* H2O on amorphous SiO2 with 4.1 OH/nm², coverage 0.69 per nm², intact: HSE06-D3//r²SCAN+rVV10 (remark: the same calculation in r2SCAN+rVV10 missed its lab check; one small patch, and a learned potential made the glass; the surface is metastable, as it has a lower form) adsorption energy, defined as E(adsorbate/surface) − E(surface) − E(free adsorbate) -0.75 eV